When Mn5Co2PtAs2 (P42/mmc) is calculated with PBE, the magnetization μ_0M (PBE) is 0.00 T.